| compound | symmetry | case | theory | result |
|---|---|---|---|---|
| β-Ga$_{2}$O$_{3}$ | - | Al–Sn defect pair (Al$_{\mathrm{Ga}}$–Sn$_{\mathrm{Ga}}$) | HSE06 | defect magnetic moment μ in the q = +1 state 0 μ_B |
| VCrO$_{3}$ | R$\bar{3}$c | random-alloy phase | r²SCAN+U | enthalpy of formation -2.44 eV/atom |
| FeSeS(101) surface | Pmn2$_{1}$ | Se termination above Fe, from the bulk band edges | r²SCAN | E$_{vac}$ − E$_{VBM}$ 5.02 eV |
| Sn$_{0.5}$V$_{0.5}$O$_{2}$ | Pmma | random-alloy phase | HSE06 | calculated band gap E$_{g}$ 2.19 eV |